Computed values

## RhV7 (No. 139), Cr_V defect (next to 1 Rh and 13 V), 1 of 28 replaced
HSE12 results
density of states within about 0.4 eV of the Fermi level: 0.619 states/eV per atom

## Sb4Se3 (C2/m)
r²SCAN+D3(BJ) results
density of states within about 0.4 eV of the Fermi level: 0.113 states/eV per atom

## AuIn3Rh2Y3 (No. 157)
HSE06 results
density of states within about 0.4 eV of the Fermi level: 0.521 states/eV per atom

## LaCN2F (P21/m), (110) surface, 12.6 Å film
r²SCAN+rVV10 results
remark: doubtful: the cell isn't fully relaxed
calculated smallest direct gap: 3.525 eV

## Zn5CdSnO8 (Immm)
HSE06 results
density: 6.713 g/cm³
mean distance to the nearest neighbour: 2.118 Å
lattice constant a: 6.134 Å
lattice constant b: 6.306 Å
lattice constant c: 8.774 Å
mean distance from Cd to its 6 nearest neighbours: 2.280 Å

## CaCuO2 (No. 123), Na_Cu defect, 1 of 8 replaced
r²SCAN+SOC results
density of states within about 0.4 eV of the Fermi level: 0.151 states/eV per atom

## C8Nb2Si3W3 (No. 156)
optB86b-vdW results
density of states within about 0.4 eV of the Fermi level: 0.459 states/eV per atom

## BaSrSbI (R3m), (11-20) surface, 9.8 Å film
MS1 results
electron affinity: 2.06 eV

## Hf2Zr2N3 (P-1)
HSE06 results
density of states within about 0.4 eV of the Fermi level: 0.313 states/eV per atom

## N2STh2 (No. 164)
r2SCAN results
calculated band gap: 1.73 eV

## Zr5Zn (P4/mmm), (110) surface, 8.9 Å film
PBEsol results
calculated band gap: 0.00 eV

## Cs4Mg2Cd2Sb3As (Fmm2)
PBEsol results
shear modulus (Hill average): 12.33 GPa
Young's modulus (Hill average): 30.51 GPa
highest zone-centre vibration of the computed cell: 234.1 cm⁻¹
energy of mixing from Cs2MgCdAs2 and Cs2MgCdSb2 in the P-4m2 structure: 6.950 meV/atom
Poisson's ratio (Hill average): 0.238
longitudinal speed of sound in a polycrystal: 2.663 km/s